Simulation summary

According to LAK on r²SCAN geometries, an O atom (bonded to 1 In, 1 Ga and 2 Zn; 3.34 Å from the defect) at an O vacancy (charge +2; the missing O was bonded to 2 In and 1 Ga; nearest metals Ga at 2.4 Å, In at 2.5 Å, In at 2.5 Å, Ga at 3.0 Å and Zn at 3.1 Å) in amorphous InGaZnO4 (remark: such values missed their lab check; a learned potential made the glass) has a quadrupole coupling C_Q of ¹⁷O of -1.83 MHz.